Calculated properties

CO adsorbed on Co/Si-terminated CoSi(100) precovered with 13.7 Si per nm², 1.17 nm² cell; r2SCAN+rVV10//rev-vdW-DF2 (remark: the same calculation in rev-vdW-DF2 missed its lab check on clean surfaces; an adsorbed state may be short-lived; the slab's lower magnetic state isn't used); adsorption energy (negative values indicate binding) -0.52 eV; adsorption energy relative to that on the clean surface (positive = destabilized) 1.74 eV
NMe2Pr adsorbed on hydroxylated α-Al2O3(0001), with 15.3 bridging OH per nm², coverage 0.73 per nm², intact; rev-vdW-DF2//r2SCAN+rVV10 (remark: not checked against measurements); E<sub>ads</sub> (negative for stable adsorption) -0.73 eV
NH<sub>3</sub> on clean Pt(111), coverage 0.94 per nm², intact; vdW-DF2 (remark: the same calculation in r2SCAN+rVV10 missed its lab check); E<sub>ads</sub> (negative for stable adsorption) -0.87 eV
HF on the bare (001) surface of TiSi<sub>2</sub> in the C54 structure, coverage 0.64 per nm², intact; rev-vdW-DF2 (remark: not checked against measurements; the thin slab distorts; the surface is metastable, as it has a lower form); E<sub>ads</sub> (negative for stable adsorption) -0.64 eV
InCl<sub>3</sub> on hydroxylated bixbyite In<sub>2</sub>O<sub>3</sub>(111) with 3.4 bridging OH per nm², coverage 0.56 per nm², intact; r2SCAN+rVV10 (remark: not checked against measurements; counts from the monomer, though the vapour can be largely dimers); E<sub>ads</sub> (negative for stable adsorption) -2.83 eV
iPrOH adsorbed on amorphous SiO2 with 4.1 Si-CH3 per nm², coverage 0.69 per nm², intact; RPBE-D3//r2SCAN+rVV10 (remark: not checked against measurements; one small patch, and a learned potential made the glass); E<sub>ads</sub> (negative for stable adsorption) -0.54 eV
hydroxylated wurtzite ZnO(10-10) with 3.0 terminal OH, 3.0 bridging OH and 3.0 H<sub>2</sub>O per nm², with BCl<sub>3</sub> adsorbed, coverage 0.75 per nm², intact; r2SCAN+rVV10 (remark: not checked against measurements; at best metastable, as a reacted form is lower in r2SCAN+rVV10; a bond of the surface opens); E<sub>ads</sub> (negative for stable adsorption) -1.92 eV
TaCl<sub>3</sub> on Si-terminated TaSi<sub>2</sub>(10-12); rev-vdW-DF2 (remark: this method missed its lab check; the surface itself rearranges); adsorption energy (negative values indicate binding) -4.31 eV; ΔE<sub>f</sub> (vs. Ta(s), HCl(g), H<sub>2</sub>(g)) -4.21 eV
SiCl<sub>3</sub>I on Si-terminated RhSi(011) in the MnP structure, indexed with b < a < c; r2SCAN+rVV10//rev-vdW-DF2 (remark: the same calculation in rev-vdW-DF2 missed its lab check); adsorption energy (negative values indicate binding) -0.71 eV; E<sub>form</sub> using HCl, SiH<sub>4</sub>, HI and H<sub>2</sub> gases as references -3.85 eV
SiMe3Cl adsorbed on a free monolayer of WSe2, coverage 0.66 per nm², intact; HSE06-D3//r2SCAN+rVV10 (remark: not checked against measurements); E<sub>ads</sub> (negative for stable adsorption) -0.62 eV
Ta(NMe2)5 adsorbed on Si(100)-(2×1), with one Cl on each dimer atom, coverage 0.85 per nm², intact; HSE06-D3//r2SCAN+rVV10 (remark: not checked against measurements; the gap nearly closes, so it's sensitive to the cell and method); E<sub>ads</sub> (negative for stable adsorption) -0.75 eV
SiF<sub>2</sub> adsorbed on a bare NiAl(110) slab, coverage 1.08 per nm², intact; rev-vdW-DF2 (remark: the same calculation in r2SCAN+rVV10 missed its lab check); E<sub>ads</sub> (negative for stable adsorption) -2.02 eV
C<sub>2</sub>H<sub>2</sub>/H(1 ML, fcc)/Ru(0001), coverage 0.99 per nm², intact; RPBE (remark: not checked against measurements; at best metastable, as a reacted form is lower in r2SCAN+rVV10; a bond of the surface opens); E<sub>ads</sub> (negative for stable adsorption) -0.82 eV
Mo(110) with adsorbed AlHCl<sub>2</sub>; RPBE//rev-vdW-DF2 (remark: the same calculation in rev-vdW-DF2 missed its lab check; some starts fell apart, so it may be short-lived); adsorption energy (negative values indicate binding) -1.67 eV; ΔE<sub>f</sub> (vs. Al(s), HCl(g), H<sub>2</sub>(g)) -3.30 eV
SiH<sub>3</sub>CH<sub>3</sub> bound to the Si-terminated (210) face of HfSi (unit cell with b < c < a); rev-vdW-DF2 (remark: this method missed its lab check); adsorption energy (negative values indicate binding) -1.26 eV; formation energy w.r.t. CH<sub>4</sub>(g) + SiH<sub>4</sub>(g) + H<sub>2</sub>(g) -1.02 eV
CO adsorbed on hydroxylated m-HfO<sub>2</sub>(001), 7.6 bridging OH nm⁻², coverage 0.95 per nm², intact; rev-vdW-DF2//r2SCAN+rVV10 (remark: not checked against measurements); E<sub>ads</sub> (negative for stable adsorption) -0.37 eV
adsorbed CH<sub>2</sub>F<sub>2</sub> on unpassivated Ge(100) with a p(2×2) buckled-dimer reconstruction, coverage 0.78 per nm², intact; HSE06-D3//r2SCAN+rVV10 (remark: the same calculation in r2SCAN+rVV10 missed its lab check); E<sub>ads</sub> (negative for stable adsorption) -0.27 eV
AlH3 adsorbed on Al-terminated RuAl(100); optB88-vdW//rev-vdW-DF2 (remark: the same calculation in rev-vdW-DF2 missed its lab check); adsorption energy (negative values indicate binding) -2.37 eV; ΔE<sub>form</sub> with Al(s) and H<sub>2</sub>(g) as reference states -1.17 eV
AlCl3/r-GeO2(110) (clean), 0.93 intact molecules per nm²; rev-vdW-DF2//r2SCAN+rVV10 (remark: not checked against measurements; depends on the slab's thickness; counts from the monomer, though the vapour can be largely dimers); E<sub>ads</sub> (negative for stable adsorption) -2.29 eV
Al(C2H5)2(MeCp) adsorbed on Al/Sc-terminated Al3Sc(111); rev-vdW-DF2 (remark: this method missed its lab check); adsorption energy (negative values indicate binding) -1.67 eV; ΔE<sub>f</sub> (vs. Al(s), CH<sub>4</sub>(g), H<sub>2</sub>(g)) 7.49 eV
SiF<sub>4</sub> on Si-terminated NiSi<sub>2</sub>(111); rev-vdW-DF2 (remark: this method missed its lab check); adsorption energy (negative values indicate binding) -0.20 eV; formation energy w.r.t. HF(g) + SiH<sub>4</sub>(g) + H<sub>2</sub>(g) -5.35 eV
BF<sub>3</sub> precursor or reactant on an unpassivated β-Ga<sub>2</sub>O<sub>3</sub>(010) surface, coverage 0.73 per nm², intact; RPBE-D3//r2SCAN+rVV10 (remark: not checked against measurements; the surface is metastable, as it has a lower form); E<sub>ads</sub> (negative for stable adsorption) -1.72 eV
HNMe2 adsorbed on bare monoclinic ZrO2(-111), coverage 0.75 per nm², intact; HSE06-D3//r2SCAN+rVV10; E<sub>ads</sub> (negative for stable adsorption) -1.58 eV
N<sub>2</sub> adsorbed on freestanding monolayer h-BN, coverage 0.74 per nm², intact; rev-vdW-DF2//r2SCAN+rVV10 (remark: not checked against measurements); E<sub>ads</sub> (negative for stable adsorption) -0.10 eV
AlMe2Cl adsorbed on AlN(0001), with OH on three in four of the top Al atoms and H2O on the rest, coverage 1.00 per nm², intact; rev-vdW-DF2//r2SCAN+rVV10 (remark: not checked against measurements; the slab has an unscreened polarization field; counts from the monomer, though the vapour can be largely dimers; the surface is metastable, as it has a lower form); E<sub>ads</sub> (negative for stable adsorption) -1.58 eV
EtSH adsorbed on 4H-SiC(0001), with one OH on each top Si atom, coverage 1.02 per nm², intact; RPBE-D3//r2SCAN+rVV10 (remark: not checked against measurements; an idealized termination); E<sub>ads</sub> (negative for stable adsorption) -0.35 eV
Cl(ads) on HfN(100), Hf/N-terminated; optB88-vdW//rev-vdW-DF2 (remark: the same calculation in rev-vdW-DF2 missed its lab check; the program warned about an electronic state); adsorption energy (negative values indicate binding) -4.83 eV; ΔE<sub>form</sub> (ref. HCl(g) and H<sub>2</sub>(g)) -2.63 eV
Ir(111) with adsorbed CH<sub>3</sub>C(CH<sub>3</sub>)O; RPBE//rev-vdW-DF2 (remark: the same calculation in rev-vdW-DF2 missed its lab check); adsorption energy (negative values indicate binding) 0.49 eV; formation energy w.r.t. CH<sub>4</sub>(g) + H<sub>2</sub>O(g) + H<sub>2</sub>(g) 3.67 eV
SiMe3(OMe) adsorbed on bare anatase TiO2(101), coverage 0.86 per nm², intact; RPA@PBEsol//r2SCAN+rVV10 (remark: not checked against measurements); E<sub>ads</sub> (negative for stable adsorption) -0.93 eV
HI adsorbed on Si-terminated CoSi2(111); r2SCAN+rVV10//rev-vdW-DF2 (remark: the same calculation in rev-vdW-DF2 missed its lab check; some starts fell apart, so it may be short-lived); adsorption energy (negative values indicate binding) -0.28 eV
HfCl<sub>4</sub> on amorphous Si<sub>3</sub>N<sub>4</sub> (4.3 F and 4.3 NH per nm²), coverage 0.86 per nm², intact; rev-vdW-DF2//r2SCAN+rVV10 (remark: not checked against measurements; one small patch, and a learned potential made the glass; the surface is metastable, as it has a lower form); E<sub>ads</sub> (negative for stable adsorption) -0.80 eV
Co(iPr-amd)2 adsorbed on Co(0001), iPr-amd: N,N'-diisopropylacetamidinate; r2SCAN+rVV10//rev-vdW-DF2 (remark: the same calculation in rev-vdW-DF2 missed its lab check; may be bound too weakly, as this method favours another spin); adsorption energy (negative values indicate binding) -3.11 eV; formation energy ΔE<sub>f</sub> with respect to solid cobalt and gaseous CH<sub>4</sub>, NH<sub>3</sub> and H<sub>2</sub> 13.47 eV